Simulation summary

| crystal | space group | theory | remark | CBM effective mass [m_0] |
|---|---|---|---|---|
| LaGaSe2 | Pmc2_1 | r²SCAN | - | 0.58 |
| TaIrSi | F-43m | r²SCAN | - | 0.26 |
| CsTlO2 | R-3m | mTASK | - | 0.39 |
| K2CuIrH6 | P-3m1 | mBJ | - | 0.90 |
| K2PdPt2Te4 | Fmmm | r2SCAN+rVV10+SOC | - | 0.26 |
| Ba4N2HI | R-3m | r2SCAN+D3(BJ)-ATM | - | 0.74 |
| SnCd2Zn2Te5 | R3m | r²SCAN | - | 0.73 |
| Ga4SiGe3O14 | R-3m | LDA | - | 0.22 |
| SrPb2Br5Cl | Cm | GGA-PBEsol | doubtful | 0.73 |
| CsRbNaIrCl6 | F-43m | mBJ | - | 1.05 |
| FrLuTe2 | P63/mmc | GGA-PBEsol | - | 0.40 |
| BaZnOTe | Cmcm | r²SCAN | doubtful | 0.35 |
| Ge3S5Se | Cm | r²SCAN | doubtful | 0.35 |
| Tl2Ga2S3Te | P3m1 | HSE06+D3(BJ) | - | 0.13 |
| BaLaScHfO6 | R3 | r²SCAN | - | 0.75 |
| Ba4ZnO5 | I4 | LDA | - | 0.38 |
| SrSnF6 | R-3m | PBEsol+U | - | 0.57 |
| Rb2Cd2SSe2 | C2/m | optB86b-vdW | - | 0.20 |
| Rb2PdSeS | C2/m | SCAN+rVV10 | doubtful | 0.72 |
| ZnIn4P4S | R3m | optB86b-vdW | - | 0.06 |
| Ca2SrTi2O7 | I4/mmm | GGA-PBEsol | - | 0.57 |
| MgCdZnO3 | Imm2 | rev-vdW-DF2 | - | 0.19 |
| AgAlSTe | Cc | optB86b-vdW | - | 0.15 |
| TiS2Br2 | C2/m | r2SCAN+D3(BJ)-ATM | doubtful | 2.65 |